Calculated properties

With DFT-r2SCAN, we obtain for decohesion between adjacent (0001) planes in Ti5Si3 in P63/mcm (Mn5Si3-type structure, cut between atomic planes 1.28 Å apart, with Ti outermost on one side and Ti and Si on the other) (remark: r2SCAN probably overstates the clean faces' magnetism) a traction (at a rigid opening of 1.05 Å) of 20.6 GPa, a traction (at a rigid opening of 1.4 Å) of 15.1 GPa, a traction (at a rigid opening of 1.9 Å) of 9.16 GPa, a traction (at a rigid opening of 2.6 Å) of 4.22 GPa and a traction (at a rigid opening of 3.6 Å) of 1.41 GPa. Calculations on the P_Si-La_Hf associate in hafnon (HfSiO4) (charge -2, C1 symmetry, atom: the defect's P, with 3 O and 1 Si as neighbours) with HSE06 at r2SCAN's lattice yield a single-atom (Einstein) wavenumber (stiffest axis, with all other atoms held) of 755 cm-1. Calculations on Li interstitial at the P core of the perfect 60° dislocation in InP in F-43m (Burgers vector 1/2⟨110⟩, line along ⟨110⟩, glide plane (111), core structure: glide set, with a 5/7 ring and a single period, one defect per 16.7 Å of line) with HSE06 on r2SCAN geometries (remark: not checked against measurements) yield a most stable charge state (at the core, Fermi level 63% of the way up the gap) of 1 e and a most stable charge state (in the bulk, Fermi level 63% of the way up the gap) of 1 e. Calculations on an O vacancy near the interface of HfO2/SiO2 on Si(001) (model 2) (3.7 Å into the amorphous HfO2 from interface 3, the second SiO2/HfO2 interface, bonded to 3 hafnium atoms) with DFT-HSE06 (remark: one site in one model; a lower structure may be missing; this method missed its lab check) yield an effective correlation energy U (charge +1) of -0.07 eV. With r2SCAN+rVV10, we obtain for the etch step *PdCl + *Cl → PdCl2(g) (the Pd is an adatom, and takes Cl from the terrace) on Pd(111) with 1.0 Cl per nm² on its terrace (1.05 nm² cell) (remark: not checked against measurements; r2SCAN+rVV10's magnetism here may be an artefact; the open-shell product is less sure) a reaction energy (to the separated products) of 3.98 eV and a desorption energy of the gaseous product of 4.29 eV. Calculations on the N_O-Mg_Al associate in corundum (Al2O3) (charge +3, C1 symmetry, local vibrational mode: the highest of 2) with DFT-r2SCAN yield a share of the mode's kinetic energy (on the defect's N) of 0.63, a share of the mode's kinetic energy (on an O 1.36 Å from the defect's N) of 0.21, a share of the mode's kinetic energy (on an O 1.37 Å from the defect's N) of 0.14 and an angle of the motion from the c axis (for the defect's N) of 6 degrees. Calculations on an O atom (neighbours Ga at 1.86 Å (which has 4 O), Zn at 1.96 Å (4 O), Ga at 2.02 Å (5 O), In at 2.46 Å (5 O); 2.75 Å from the defect) at an O vacancy holding one H (charge -1; as H on metal; the missing O was bonded to 1 In and 2 Ga; nearest metals Ga at 1.9 Å, In at 2.0 Å, Ga at 2.5 Å, Zn at 2.7 Å and In at 3.1 Å) in amorphous oxide with a metal composition of In:Ga:Zn = 1:2:1 with HSE06 ΔSCF on r2SCAN geometries (remark: not checked against measurements; a learned potential made the glass; metals trap two of the electrons, and in HSE06 such forms are almost never as stable as charge +1; includes a lasting rearrangement of the glass; without the cell's charged background, about 0.2 eV higher per unit of positive charge) yield a core-level O 1s binding-energy shift (relative to its element's mean in the defect-free film) of 0.07 eV. With r2SCAN+rVV10//rev-vdW-DF2, we obtain for the reaction Ru(dmpd)2* → Ru(dmpd)* + dmpd* on Ru(0001) precovered with 7.5 NH per nm² (1.59 nm² cell, dmpd: 2,4-dimethylpentadienyl) (remark: the same calculation in rev-vdW-DF2 missed its lab check on clean surfaces' barriers; the layer has a lower arrangement that the search missed; the saddle has no imaginary mode on a rigid slab; the clean surface's value is doubtful; the clean surface was searched harder than the layer; the saddle is mainly another motion than the bond's breaking; it binds differently on the clean surface) an energy of the transition state less that on the clean surface, both relative to the gas of 2.66 eV. Calculations on Zr on Hf's site next to interstitial O in HfO2 in Pca21 (charge -1, spin 1/2, about C1 symmetry, nucleus: O with 1 O at 2.00 Å and 4 Hf at 2.07 to 2.88 Å, part of the defect and with the most spin) with r2SCAN on HSE06 geometries (remark: this charge is never the stable one; the electron may be partly the host's own; in a test radical the isotropic part was over 25% off the all-electron value) yield an isotropic ¹⁷O hyperfine coupling a of -90.9 MHz and an axial ¹⁷O hyperfine coupling b (A∥ = a + 2b) of -86.3 MHz. With rev-vdW-DF2, we obtain for subsurface interstitial C under the TiN(100) surface (1.4 C atoms/nm², most stable site 2.15 to 4.3 Å deep) (remark: a host atom moved far off its site) a vibrational frequency of C in the fixed host (lowest of three modes) of 457 cm⁻¹, a vibrational frequency of C in the fixed host (middle of three modes) of 563 cm⁻¹ and a vibrational frequency of C in the fixed host (highest of three modes) of 903 cm⁻¹. With r2SCAN+rVV10 on r2SCAN geometries, we obtain for amorphous ZrSiO4 with one added Zn atom (q = +2 e, averaged over the simulation cells) (remark: not checked against measurements; a learned potential made the glass) a barrier to migrate 10 Å from its lowest site of 1.70 eV. Calculations on reacted O3 (split into H2NO (with NH2 from the slab, with no bond to the surface) and O2 (on Si)) on α-cristobalite SiO2(101) with 4.9 NH2 per nm² (coverage 0.61 per nm²) with r2SCAN on r2SCAN+rVV10 geometries (remark: one of several forms of this termination; the surface is metastable, as it has a lower form; other products may be lower) yield a shift of the vacuum level by the adsorbate (relative to the adsorbate-free surface) of 0.73 eV. With ωB97M-V/SMD//B3LYP-D4, we obtain for the aqueous cleavage of the Si-O bond of SiH(SiH3)2-OH (a cluster model of silicon) by OH⁻ (3 extra explicit H2O, [etchant] = 1 M, associative pathway) (remark: this method missed its lab check; the change with temperature is unreliable) a Gibbs energy barrier at 80 °C (largest rise from the reactants or any minimum reached first) of 50.1 kJ/mol and a log10 of the Eyring rate per bond in s⁻¹ (80 °C, 1 mol/L of etchant) of 5.5. With HISS, we obtain for a Si dangling bond (backed by three O) with B in place of the Si near the interface of SiO2 on Si0.5Ge0.5(001) strained to Si (in the amorphous SiO2, 3.2 Å away from interface 2) (remark: one site in one model; not checked against measurements) a passivation reaction energy (negative if exothermic) exchanging atoms with α-rhombohedral B and Si (Fermi level at mid-gap of Si0.5Ge0.5) of -1.00 eV. Calculations on platinum diffusion via vacancies in RhAl in Pm-3m (Al-site substitutional–vacancy pair, vacancy also on the Al site) with DFT-r2SCAN yield a Bader charge of Pt (in the lowest state) of -0.79 e, a magnetic moment of Pt (in the lowest state) of 0 μB, a relaxation volume (in the lowest state) of -1.8 Å³, a shortest Pt-Rh distance (in the lowest state) of 2.66 Å and a shortest Pt-Al distance (in the lowest state) of 2.90 Å. With DD-PBE0, we obtain for F interstitial in an amorphous Ga-Zn mixed oxide (Ga:Zn = 1:1 by moles of metal) (site-averaged) (remark: a learned potential made the glass; not checked against measurements; a lower hop is often missed; one hop doesn't show how mobile it is) a lowest single-hop barrier (charge -1, F moves to another place) of 1.08 eV.